Simulation summary

LDA predicts that monoclinic In2Ga4Te5Se (Cm, no. 8) (under biaxial strain of +1.5% in the (010) plane) has a calculated band gap Eg of 0.76 eV.
r²SCAN predicts that trigonal RbAlSe2O8 (P-3m1, no. 164) (P = 12 GPa) has a me* of 0.53 m0.
GGA-PBEsol gives cubic In6Al2O (Fm-3m, no. 225) (remark: without LO-TO splitting) a highest-frequency Γ mode without LO–TO splitting of 202 cm-1.
GGA-PBEsol predicts that orthorhombic Nb4Mn3Fe (Pmmm, no. 47) (under biaxial strain of +0.8% in the (010) plane) has a volume per atom of 13.9 Å3/atom.